Computed values

crystal & system & theory & remark & surface excess stress parallel to the cell edge of length 7.29 Å (positive values indicate tension) [N/m] & surface stress f$_⊥$ (perpendicular to the 7.29 Å cell edge, positive for tension) [N/m] & absolute off-diagonal component of the surface stress tensor, with one axis along the 7.29 Å cell edge [N/m] \\
\hline
unsupported 5-cation-layer Hf$_{0.5}$Zr$_{0.5}$O$_2$ (211) slab cleaved from the antipolar Pbca phase & Miller indices referred to a 10.0 × 5.2 × 5.1 Å cell, alternating Hf and Zr planes, 4 H$_2$O adsorbed per 90 Å² cell on each surface & r2SCAN+rVV10 & not checked against measurements & 1.99 & 2.32 & 0.17 \\